| crystal | space group | system | functional | remark | substitutional energy [eV] |
|---|---|---|---|---|---|
| chalcopyrite MgSiP2 | I-42d, tetragonal | substitutional Ru impurity at the Si site, on 1 of 10 sublattice sites | DFT-PBEsol | - | 1.57 |
| In2Ga3P2As3 | Cm | Zn substituting for In (next to 3 As and 1 P), 1 in 6 | DFT-PBEsol | - | 0.05 |
| As1 Sc1 Te1 | P4/nmm, tetragonal | substitutional Si impurity at the As site, on 1 of 8 sublattice sites | BEEF-vdW | doubtful: it includes the strain energy of another functional's geometry | 0.59 |
| Mo1 Nb2 S8 Ta1 | P1, triclinic | substitutional Fe impurity at the Nb site (site 2 of 2), on 1 of 4 sublattice sites | PET-OMat-S (machine-learned potential) | doubtful: it includes the strain energy of another functional's geometry | 2.81 |
| Sr2Pd4GeAs3 | C222 | Na substituting for Sr, 1 in 6 | r2SCAN+rVV10 | - | 2.18 |
| B7 Mg1 | Imma, orthorhombic | substitutional Ge impurity at the B site (site 5 of 5), on 1 of 56 sublattice sites | DFT-HSE06 | doubtful: the cell isn't fully relaxed | 4.16 |
| HfPd2Ag | P4/mmm | Sc substituting for Hf, 1 in 8 | DFT-PBEsol | - | -0.40 |
| Fe5 Si1 | P-3m1, trigonal | substitutional Al impurity at the Si site, on 1 of 6 sublattice sites | DFT-PBEsol | - | 0.69 |
| Se3 Ta1 | P2_1/m, monoclinic | substitutional Pt impurity at the Ta site (site 2 of 2), on 1 of 8 sublattice sites | r2SCAN+rVV10 | - | 3.36 |
| Ba3 Cu2 Rb2 S10 Sb2 | P-1, triclinic | substitutional As impurity at the S site (next to 1 Sb), on 1 of 20 sublattice sites | r2SCAN+D4 | doubtful: it includes the strain energy of another functional's geometry | 2.72 |
| Co1 Ge2 Hf1 | P4/nmm, tetragonal | substitutional Sc impurity at the Hf site, on 1 of 8 sublattice sites | DFT-HSE06 | - | -0.24 |
| Ca3 Ga1 Ir2 | R-3c, rhombohedral | substitutional Si impurity at the Ga site, on 1 of 4 sublattice sites | DFT-r2SCAN | - | -0.60 |
| Ga1 S6 Y3 | Cmc2_1, orthorhombic | substitutional Zn impurity at the Ga site, on 1 of 4 sublattice sites | PET-OMat-S+D3(BJ) (machine-learned potential) | - | 0.90 |
| N1 Ti3 | R-3c, rhombohedral | substitutional Sn impurity at the Ti site, on 1 of 24 sublattice sites | N12 | - | 1.41 |
| Al2 Co3 Nb1 | P4/mmm, tetragonal | substitutional Ga impurity at the Al site, on 1 of 8 sublattice sites | OFR2 | doubtful: it includes the strain energy of another functional's geometry | 0.57 |
| TaPd | P4/nmm | In substituting for Pd, 1 in 16 | rev-vdW-DF2 | doubtful: it includes the strain energy of another functional's geometry | 1.45 |
| ordered Cd0.5Hg0.5Te | P3m1, trigonal | substitutional Bi impurity at the Te site (site 4 of 6), on 1 of 24 sublattice sites | DFT-PBEsol | - | 1.09 |
| Al2 B3 Ga3 P8 | P222, orthorhombic | substitutional Si impurity at the Ga site (site 2 of 2), on 1 of 6 sublattice sites | DFT-PBEsol | doubtful | 0.88 |
| Mg2 O7 Zn5 | Imm2, orthorhombic | substitutional Cu impurity at the Zn site (site 1 of 3), on 1 of 10 sublattice sites | r2SCAN+D3(BJ) | - | 2.59 |
| C1 Mo3 N5 Nb3 | P3m1, trigonal | substitutional P impurity at the C site, on 1 of 4 sublattice sites | r2SCAN+D3(BJ)-ATM+SOC | doubtful: it includes the strain energy of another functional's geometry | 2.30 |
| Mo1 Si2 Ti2 | P4/mbm, tetragonal | substitutional Cr impurity at the Mo site, on 1 of 6 sublattice sites | DFT-PBEsol | - | 0.63 |
| B20 PdAl | - | substitutional Cu impurity at the Al site, on 1 of 16 sublattice sites | DFT-PBEsol | - | 1.75 |
| Fe5Si3 | P63/mcm | Pt substituting for Fe (15-fold site), 1 in 20 | DFT-HSE06 | - | -1.41 |
| ordered Sn0.1Ge0.3Si0.6 | I-4m2, tetragonal | substitutional Ga impurity at the Si site (next to 2 Ge and 2 Si), on 1 of 30 sublattice sites | DFT-HSE06 | doubtful | 0.45 |
| Al3 As5 Ga3 P1 | Pmm2, orthorhombic | substitutional Hg impurity at the Ga site (next to 3 As and 1 P), on 1 of 6 sublattice sites | PET-OMat-S (machine-learned potential) | - | 1.46 |
| Al1 Cu1 Y1 | P31m, trigonal | substitutional In impurity at the Al site, on 1 of 9 sublattice sites | DFT-PBEsol | - | 0.07 |
| ordered Cd0.8Zn0.2Se0.4Te0.6 | C2, monoclinic | substitutional I impurity at the Te site (site 3 of 3), on 1 of 9 sublattice sites | SOGGA | doubtful: it includes the strain energy of another functional's geometry | 0.66 |
| Pd5 Se4 | P2_1/c, monoclinic | substitutional S impurity at the Se site (site 1 of 2), on 1 of 16 sublattice sites | DFT-HSE06 | doubtful: it includes the strain energy of another functional's geometry | 0.09 |
| HfGa2-type TiAl2 | - | substitutional Ge impurity at the Al site (next to 6 Al and 6 Ti), on 1 of 16 sublattice sites | SevenNet-0 (machine-learned potential) | - | -0.25 |
| ordered ZnIn0.5Al1.5O4 | P1, triclinic | substitutional Ga impurity at the Al site (site 3 of 3), on 1 of 6 sublattice sites | DFT-r2SCAN | doubtful: it includes the strain energy of another functional's geometry | 3.18 |
| Ga7P6As | R3m | Zn substituting for Ga (site 6 of 7), 1 in 21 | DFT-PBEsol | doubtful: it relaxed to a cell whose proportions differ from the given one's by over 8% | 0.76 |
| Hf3Ti2Ge3 | P63/mcm | Si substituting for Ge, 1 in 12 | optB88-vdW | doubtful: it includes the strain energy of another functional's geometry | -0.29 |